Compound	Symmetry	Case	Functional	Remark	Result
monoclinic AlInO<sub>3</sub>	No. 8	-	HSE06@PBE	-	computed energy gap 3.62 eV
NaLiNb2O6	R3	-	PBE	-	lattice parameter a 5.326 Å; c-axis lattice parameter 15.12 Å
trigonal Co<sub>3</sub>Ti<sub>3</sub>Ge<sub>2</sub>Si	No. 143	neutral Ge monovacancy (next to 6 Co and 3 Ti), vs. pure elements, 27 atoms/cell	rev-vdW-DF2	doubtful: it includes the strain energy of another functional's geometry	formation energy 1.97 eV
rock-salt SiC	Fm-3m	Al substituting for Si, 12.5% Al	r2SCAN	-	lattice parameter a 4.045 Å; average nearest-neighbor distance at the 6-coordinate dopant site 2.067 Å; change in average atomic volume 1.208 %